DFT results

Calculations on the neutral hydrogen interstitial in La2Pt4AuSn3 [P-4m2, no. 115] (30-atom cell, chemical potentials of the pure elements) with SevenNet-0 (machine-learned potential) (remark: doubtful: it relaxed to a cell whose proportions differ from the given one's by over 8%) yield an energy of formation of 0.11 eV.

With LDA, we obtain for neutral nickel on the platinum site in PtPdNi2Si2 [P4mm, no. 99] (24-atom cell, chemical potentials of the pure elements) (remark: doubtful: it includes the strain energy of another functional's geometry) an energy of formation of 0.85 eV.

Calculations on Co substituting for Cu in MgPtCuIn [F-43m] (1 in 8) with r2SCAN yield a density of states within about 0.4 eV of the Fermi energy of 0.312 states/eV per atom, a near-E_F spin polarization of -4.04 %, a total spin magnetic moment of the cell of 1.642 Bohr magnetons and a highest spin moment of any atom of 1.768 Bohr magnetons.

Calculations on Hf2FeIr2CuGa2 [P-4m2, no. 115] with r2SCAN yield a density of states within about 0.4 eV of the Fermi energy of 0.519 states/eV per atom, a near-E_F spin polarization of 3.30 % and a highest spin moment of any atom of 1.613 Bohr magnetons.

With HSE06, we obtain for MgAlInSnO6 [R3, no. 146] a reciprocal of the direction-averaged inverse hole effective mass of 2.218 mₑ and a mixing enthalpy with respect to R3 MgIn2SnO6 and R3 MgAl2SnO6 of 13.19 meV/atom.

With r2SCAN, we obtain for TiIrCoSi [F-43m, no. 216] (remark: not the ground state) an average volume per atom of 13.1 A^3/atom.

Calculations on Ba substituting for La in MgLaYAl [F-43m] (1 in 8) with mBEEF yield a density of states within about 0.4 eV of the Fermi energy of 0.593 states/eV per atom.

Calculations on Ca2Ag7Al3 [P2/m] with r2SCAN yield a density of states within about 0.4 eV of the Fermi energy of 0.382 states/eV per atom.